Computed values

1. Pr3Rh4Pb13 (Pm-3n): DFT (r2SCAN) E_f -0.4 eV atom⁻¹
2. Cs3NaV2Br9 (No. 12): hybrid DFT (HSE06) largest sphere-integrated V moment magnitude 2.50 μB
3. Pb(N3)Cl (No. 11): DFT (r2SCAN) electron DOS mass mde 2.4 mₑ, Nc at 300 K 9.5e+19 per cm³, CB1–CB2 separation 0.00 eV, valence-band hole effective mass 0.96 mₑ, valence-band density-of-states effective mass 2.8 mₑ, NV (300 K) 1.2e+20 per cm³
4. Ba3CaMg (No. 221): DFT (r2SCAN) minimum barium–magnesium bond distance d_min 3.88 Å, minimum barium–calcium bond distance d_min 4.11 Å, nearest-neighbour spacing d(Ba–Ba) 4.20 Å
5. CaCu6Sb2 (No. 123): DFT (r2SCAN) ratio of absorption cross-section to particle volume for a small sphere suspended in water at wavelengths of 400 to 700 nm 21 μm²/μm³, ratio of absorption cross-section to particle volume for a small sphere suspended in water at wavelengths of 700 to 1350 nm 8.2 μm²/μm³
6. Y2MgHfN (No. 123): DFT (r2SCAN) Drude plasma frequency 3.40 eV, rms band velocity at the Fermi level 3.41 ×10⁵ m/s, ρ0 × λ 15.3 ×10⁻¹⁶ Ω m², lowest free-carrier plasma energy 3.35 eV, largest intraband plasma frequency 3.43 eV, resistivity scaling figure of merit ρλ for the best axis 15.1 ×10⁻¹⁶ Ω m²
7. KAl5S8 (C2/m): hybrid DFT (HSE06) computed min. direct gap 3.47 eV, computed band gap including spin-orbit coupling 3.22 eV
8. Ca6RhPd5 (No. 65): DFT (r2SCAN) imaginary part of the dielectric constant due to interband transitions at 0.5 eV 85, imaginary part of the dielectric constant due to interband transitions at 0.75 eV 45, imaginary part of the dielectric constant due to interband transitions at 1 eV 41, imaginary part of the dielectric constant due to interband transitions at 1.25 eV 26, imaginary part of the dielectric constant due to interband transitions at 1.5 eV 16, imaginary part of the dielectric constant due to interband transitions at 2 eV 7.9